## gas-phase reaction RuI4 → RuI3 + I
PBE0-D3(BJ) results
initial-state Ru-I bond length for the ligand that is lost: 2.485 Å
total Wiberg-Mayer bond order to the dissociating ligand: 0.97
relaxed force constant (1/compliance constant) of the scissile bond: 207 N/m
Bader charge of the leaving ligand in the reactant: -0.12 e
electronic dissociation energy to unrelaxed fragments: 244 kJ/mol